| Compound | Space group | Theory | Remark | LiIn5S4Se4–LiAl5S4Se4 mixing energy (P-42m endmembers as reference) [meV per atom] |
|---|---|---|---|---|
| InAl4LiS4Se4 | P-42m, No. 111 | PBEsol0 | doubtful: it includes the strain energy of another functional's geometry | -9.091 |